Computed values

transition-state theory on RPBE//r2SCAN+rVV10 run on β-Si₃N₄(0001) functionalized with 6.0 NH₂ and 6.0 NH per square nanometer, reaction N-Ta(NtBu)(NEt2)2* + N2H4 → N-Ta(NtBu)(NEt2)(NHNH2)* + HNEt2 (co-reactant's ligand exchange; following N-H* + Ta(NtBu)(NEt2)3 → N-Ta(NtBu)(NEt2)2* + HNEt2; the grafted Ta is bonded to one NH of the surface), simulation cell of area 1.50 nm² (remark: r2SCAN+rVV10 missed its lab check on barriers; a higher saddle may lie on the way) finished: log10 of the rate of crossing the barrier in s⁻¹ (from the gas at 1 Torr, per free site, 100 °C) = -18.9, log10 of the rate of crossing the barrier in s⁻¹ (from the gas at 1 Torr, per free site, 200 °C) = -14.7, log10 of the rate of crossing the barrier in s⁻¹ (from the gas at 1 Torr, per free site, 300 °C) = -12.0, log10 of the rate of crossing the barrier in s⁻¹ (from the gas at 1 Torr, per free site, 400 °C) = -10.0